compound, method, remark, W-Br bond length in the transition state (breaking bond) [Å], Br-Al separation at the saddle point for the nascent bond [Å], net QTAIM charge on the adsorbate in the transition state [e]
the reaction WBr5* + Al* → WBr4* + AlBr* on W(110), rev-vdW-DF2, "the saddle has no imaginary mode on a rigid slab; close to its periodic image, so may depend on the cell's size; further bonds break past the saddle", 2.71, 3.10, -1.03